Q: What does DD-PBE0 on HSE06 geometries give for Be incorporated on the Si sublattice adjacent to B incorporated on the Si sublattice in 4H-carborundum in P63mc, no. 186 (4H polytype, charge 0, spin 1/2, on the hexagonal site of Si and the hexagonal site of Si, about C1 symmetry, nucleus: Si with 4 C at 1.86 to 1.90 Å, 1.86 Å from the atom with the most spin) (remark: the cell is far too small for this state)?
A: The Voronoi spin population of the atom is 0.000 electrons.

Q: What does r²SCAN on HSE06 geometries give for F incorporated on the O sublattice adjacent to F incorporated on the O sublattice in hafnium zirconate in Pc, no. 7 (polar orthorhombic phase, Hf and Zr in alternate (001) planes, charge -1, spin 1/2, on the O site with 1 Hf and 2 Zr at a mean 2.11 Å and the O site with 1 Hf and 2 Zr at a mean 2.11 Å, about C1 symmetry, nucleus: Hf with 7 O at 2.04 to 2.26 Å, 5.79 Å from the atom with the most spin) (remark: this charge is never the stable one)?
A: The Voronoi spin population of the atom is 0.007 electrons.

Task: estimate the PBE0-D3(BJ)//ωB97X-D3(BJ) result for the gas-phase dissociative electron attachment e⁻ + NbPhCl4 → NbPhCl3 + Cl⁻ (remark: not checked against measurements).
Answer: thermodynamic energy threshold E_thr at 0 K -0.40 eV

Task: estimate the HSE06 ΔSCF on r²SCAN+rVV10 geometries result for a C atom (in C9H17N2Zr; bonded to 3 H and N; one of 4 alike) of the adsorbed product of the step Si-H* + ZrCp(NMe2)3 → Si-Zr(C5H5)(NMe2)2* + HNMe2 on hydrogen-passivated Si0.5Ge0.5(100)-2×1 surface (one H on each dimer atom) (surface concentration Γ = 0.82 nm⁻²) (remark: its lab check passed, but had no case like this; one random arrangement of the alloy; the product may have lower forms).
Answer: C 1s BE (vs. E_vac of the adsorbate-free surface, one-point calibration to experiment) 290.45 eV

Q: What does HSE06 give for S on Si's site next to Sb on Si's site in diamond cubic Si in Fd-3m (charge 0, spin 1/2, about C3v symmetry, nucleus: Si with 1 S at 2.31 Å and 3 Si at 2.33 to 2.35 Å, with the most spin, mean of 3 alike) (remark: the cell is far too small for this state; the isotropic part lacks core polarization)?
A: The ²⁹Si A-tensor principal component of least magnitude is -18.0 MHz, the middle principal silicon-29 HFC value by magnitude is -18.4 MHz and the largest-magnitude principal component of A(²⁹Si) is -45.4 MHz.

Q: What does r²SCAN+rVV10 give for the reaction Se-Se + HCl → Se-Cl + H-Se of one molecule with one Se-Se bond in amorphous As2Se3 network (at one 2.35 Å bond picked for a low transition state and for a low product, with the attacked Se bonded to 1 Se and 1 As, and the leaving Se to 1 Se and 1 As at an angle of 92° to the bond, in the product) (remark: a learned potential made the glass)?
A: The distance of the leaving Se from the Se under attack is 5.67 angstrom, the d(Se–Cl) between the attacked atom and the Cl from the molecule is 2.29 angstrom, the distance between the attacking molecule's chlorine and the transferring hydrogen is 2.83 angstrom and the d(Se_leaving–H_transferred) is 1.48 angstrom.

Q: What does PW6B95-D3(BJ)//ωB97X-D3(BJ) give for gas-phase ligand exchange between Ti(CH3)Cl3 and SiH2I2 to form TiCl3I and SiH2ICH3 (remark: not checked against measurements)?
A: The 298 K activation enthalpy for the singlet channel measured from the separated-reactant asymptote is 82.5 kJ/mol.

Q: What does rev-vdW-DF2 give for SiHI2 on Si-terminated tetragonal WSi2(112) with 6.4 preadsorbed Br atoms per nm² (surface cell area 1.24 nm²) (remark: the surface itself rearranges; the layer rearranges into a higher form than its reference, and a lower one may exist; the layer has a lower arrangement that the search missed)?
A: The net charge of the adsorbed species by Bader analysis is -0.04 e, the adsorption-induced work function change is -0.13 eV and the highest-frequency harmonic mode of the adsorbate is 2106 cm^-1.

Task: estimate the r²SCAN result for a Zn atom (bonded to 4 O; 3.79 Å from the defect) at an O vacancy (charge +2; the missing O was bonded to 4 Zn; nearest metals Zn at 2.1 Å, Zn at 2.4 Å, Zn at 2.6 Å, Zn at 3.0 Å and Ga at 3.2 Å) in amorphous Ga-Zn-O with Ga:Zn = 1:5 (remark: such values missed their lab check; a learned potential made the glass; includes a lasting rearrangement of the glass).
Answer: ⁶⁷Zn C_Q -34.0 MHz and EFG tensor asymmetry 0.65

Task: estimate the PBEsol result for the band of the C-C stretch of CH3 bonded to C (mixed with the rock of CH3 bonded to C; symmetric N-C stretch of CH bonded to two C and N; the highest in wavenumber of 3 such; one mode per cell) at the reacting site after the step SiH3(NiPr2) → SiH3* + NiPr2* on bare Mo(110) (1.1 nm² cell) (remark: not checked against measurements; the product may have lower forms).
Answer: infrared intensity I_⊥ (per cell, field perpendicular to the surface plane) 0.3 km/mol

Q: What does RPBE give for diffusion of the pair of substitutional Si and a vacancy on Cu sites along the Σ5 (310)[001] symmetric tilt grain boundary in θ-CuAl2 (remark: not checked against measurements; the defect's lowest form includes an antisite, and might come apart)?
A: The segregation energy referenced to the identical defect in bulk CuAl2 (negative values favor segregation) is -0.39 eV.

Q: What does HSE06 ΔSCF on r²SCAN geometries give for a Ga atom (neighbours O at 1.84, 1.88, 1.94 and 1.94 Å; nearest metal Ga at 3.17 Å; 1.95 Å from the defect) at an O vacancy (charge +2; the missing O was bonded to 2 Ga and 2 Zn; nearest metals Ga at 2.0 Å, Zn at 2.4 Å, Ga at 2.8 Å, Zn at 2.9 Å and Zn at 3.3 Å) in amorphous InGaZnO_x (In/Ga/Zn molar ratio 1/4/1) (remark: not checked against measurements; a learned potential made the glass; without the cell's charged background, about 0.2 eV higher per unit of positive charge)?
A: The core-electron binding energy shift ΔCEBE of Ga 2p from the Ga mean in the defect-free film is 0.86 eV.

Task: estimate the DD-RSH-CAM + a hydrogenic model with r²SCAN's band mass result for Re incorporated on the In sublattice in indium mononitride (remark: an unsure finite-size correction; spin-orbit coupling matters here, and is left out; less sure for a partly filled d or f shell; this method missed its lab check).
Answer: trap level E_t − E_v (+/0) 0.68 eV and trap depth E_c − E_t (+/0) 0.00 eV

Q: What does DD-PBE0 on HSE06 geometries give for Mg on Si's site next to Si on N's site in β-Si3N4 in P63/m (charge -2, spin 1/2, on the N site with 3 Si at a mean 1.74 Å, about Cs symmetry, nucleus: Si with 3 N at 1.76 to 1.78 Å and 1 Si at 2.21 Å, 2.21 Å from the atom with the most spin, mean of 2 alike)?
A: The Voronoi spin population of the atom is 0.035 electrons.

Task: estimate the PBEsol ΔSCF on r²SCAN+rVV10 geometries result for a Cl atom (in Cl3Ti; bonded to Ti; one of 3 alike) of the adsorbed product of the step O-H* + TiCl4 → O-TiCl3* + HCl on Al2O3 (amorphous, 7.2 surface OH per nm²) (surface concentration Γ = 0.90 nm⁻²) (remark: not checked against measurements; one small patch, and a learned potential made the glass; the surface is metastable, as it has a lower form; the product may have lower forms).
Answer: Cl 2p3/2 BE shift (reference: Cl attached to Ti in TiCl4 vapor) -1.92 eV

Task: estimate the r²SCAN result for an O atom (bonded to 2 Ga and 1 Zn; 2.75 Å from the defect) at an O vacancy holding two H (charge 0; as two H on metals; the missing O was bonded to 2 Ga and 1 Zn; nearest metals Ga at 2.0 Å, Zn at 2.0 Å, Ga at 2.3 Å, Ga at 3.2 Å and Ga at 3.2 Å) in amorphous Ga-Zn-O with Ga:Zn = 2:1 (remark: such values missed their lab check; a learned potential made the glass).
Answer: C_Q(¹⁷O) 5.61 MHz and EFG tensor asymmetry 0.41

Q: What does r²SCAN+rVV10 + harmonic transition-state theory on rescaled rev-vdW-DF2 geometries and vibrations give for O out-diffusion at the Cu(111) surface (oxygen overlayer of 5.9 atoms/nm² (3 per cell), most loosely bound atom migrating from its most stable interstitial site in the top 2.15 Å to its most stable adsorption site, others left adsorbed) (remark: not checked against measurements; a host atom moved far off its site; rough, as the saddle is mainly a motion of other atoms; the saddle leads to a state with another adatom moved)?
A: The rate constant at 200 °C expressed as log₁₀(k/s⁻¹) is 10.2, the rate constant at 300 °C expressed as log₁₀(k/s⁻¹) is 10.7 and the rate constant at 400 °C expressed as log₁₀(k/s⁻¹) is 11.0.

Q: What does harmonic transition-state theory on rev-vdW-DF2 give for the splitting of surface-bound CH3CH(CH3)OH into surface-bound CH3CH(CH2)OH and H on the rhodium (111) surface already carrying 1.9 ethylcyclopentadienyl ligands per square nanometer (surface cell area 1.57 nm²) (remark: this method missed its lab check on clean surfaces' barriers; any barrier to entering the layer is left out; may be too fast, as any rise to the separated fragments isn't counted)?
A: The log10 of the probability of reaction per impinging gas molecule at 300 °C, provided the layer does not block it is -4.0.

Q: What does HSE06 give for a Ga atom (bonded to 4 O at 1.81 to 1.96 Å; 2.9 Å from the defect's centre; 0.1 Å into the amorphous InGaZn4O7 from the interface) at an O vacancy with added F (charge +1; 0.3 Å into the amorphous Al2O3 from the interface) in a stack of amorphous Al2O3 film on amorphous InGaZn4O7 (remark: one small model of the interface)?
A: The q_IAO(Ga) in the ground state is 1.16 e.

Task: estimate the r²SCAN+rVV10 result for a S adatom on Mg(0001) (remark: not checked against measurements).
Answer: energy change on adsorbing an isolated atom on the surface (negative if bound) -5.397 eV

Task: estimate the r²SCAN on HSE06 geometries result for N incorporated on the O sublattice adjacent to Hf incorporated on the Zr sublattice in m-zirconium oxide (charge 0, spin 1/2, on the O site with 3 Zr at a mean 2.09 Å, about C1 symmetry, nucleus: Zr with 6 O at 2.04 to 2.27 Å and 1 N at 2.20 Å, 2.2 Å from the atom with the most spin) (remark: this charge is never the stable one; the isotropic part lacks core polarization; in a test radical the isotropic part was over 25% off the all-electron value).
Answer: ⁹¹Zr anisotropic hyperfine coupling constant b (A∥ = a + 2b) 0.58 MHz

Task: estimate the r²SCAN+rVV10//rev-vdW-DF2 result for adsorbed CH3CCHC(CH2)O on the Al/Cu-terminated (001) facet of the η2 phase of CuAl (lattice parameters a > c > b) (remark: the same calculation in rev-vdW-DF2 missed its lab check).
Answer: formation energy E_f with respect to gaseous CH4, H2O and H2 4.49 eV

Task: estimate the r²SCAN result for the 11 O atoms (those within 4 Å of the defect) at an O vacancy (charge 0; the missing O was bonded to 2 In, 1 Ga and 1 Zn; nearest metals In at 1.4 Å, Ga at 1.7 Å, In at 2.5 Å, Zn at 2.6 Å and In at 3.5 Å) in amorphous InGaZnO_x (In/Ga/Zn molar ratio 10/1/1) (remark: not checked against measurements; a learned potential made the glass).
Answer: mean O 1s binding energy shift in the initial-state approximation, relative to the same atoms without the defect -0.02 eV

Q: What does HSE06 on r²SCAN geometries give for an O atom (bonded to 2 Ga and 1 Zn at 1.84 to 1.99 Å) in amorphous InGaZnO_x (In/Ga/Zn molar ratio 2/3/1) (defect-free quenched configuration #7) (remark: such values missed their lab check; a learned potential made the glass)?
A: The C_Q(¹⁷O) is 4.34 MHz.